DFT results

Hf1 Mn1 Mo1 O7 in P-3 / r²SCAN+U+rVV10 (remark: the magnetic order is undecided) / net magnetic moment μ 0.3 Bohr magnetons per atom
Ac1 O3 Ru1 in Pnma / DFT-r2SCAN / average volume per atom 13 Å³/atom
BaTi15C12O6 in P-31m / DFT-r2SCAN / formation enthalpy -1.7 eV per atom
F2 In1 O4 Sc1 Sr2 in P2₁/c / DFT-r2SCAN / density 5.18 g/cm3 / energy above the convex hull of competing phases 125 meV atom⁻¹ / cohesive energy of the solid 5.51 eV per atom
Cs1 Ir4 La1 Si4 in P4/mmm / DFT-r2SCAN / bulk modulus B 75 GPa
TiGeTe4 in Cmc21 / r²SCAN+D4 / average volume per atom 29 Å³/atom
Ag2 Hg1 S2 Se2 Si1 (100) in C2 / the study of adsorption in HSE06+D4 (starting from r²SCAN's structures) (remark: at this coverage) / energy change on hydrogen adsorption using the HSE06 hybrid functional with Grimme's D4 dispersion 1.11 eV
Ni2MnGa in I4/mmm, (213) surface / DFT-r2SCAN / surface energy per unit area 1.9 J m-2
olivine-type CaMnGeO₄ / r²SCAN+U / site magnetic moment (max.) 4.20 μB / magnetization 0.00 T / magnetic energy difference ΔE = E_other − EFM (lowest-energy other order) -14 meV per magnetic atom
cubic Laves phase LaNi₂ / DFT-r2SCAN / formation enthalpy -0.3 eV per atom; vs measured: LaNi2 (phase not stated): formation enthalpy -59.9 kJ/mol
B2 Co2 Re1 V1 in Pmn2₁ / DFT-r2SCAN / formation enthalpy -0.4 eV per atom
Cu4 Sc1 Th1 in F-43m / DFT-r2SCAN / formation enthalpy -0.1 eV per atom
O48 Ti21 W2 in Pmm2 / r²SCAN+U / formation enthalpy -3.1 eV per atom
Ge1 Mg38 O40 in P2/m / DFT-r2SCAN / formation enthalpy -2.9 eV per atom
sodium zinc orthosilicate in Pc / DD-r²SCANH with spin-orbit coupling / excess of the smallest direct bandgap over the fundamental bandgap at the DD-r2SCANH level 0.20 eV
Al1 Fe1 Ru1 Ta1 in F-43m / DFT-r2SCAN / formation enthalpy -0.5 eV per atom